First-principles data

Within r2SCAN meta-GGA, cubic Cu2GaMg (Fm-3m) is found to have a crystal density of 6.689 g cm⁻³, an avg. NN distance rNN of 2.612 Å, a lattice constant a of 6.033 Å and a ⟨d⟩ from the Ga site to its 8 NNs of 2.612 Å. cubic Na2Rh (Fm-3m) was studied in DFT (PBEsol), where its crystal density equals 3.251 g cm⁻³, its avg. NN distance rNN equals 2.912 Å, its lattice constant a equals 6.725 Å and its ⟨d⟩ from the Na site to its 4 NNs equals 2.912 Å.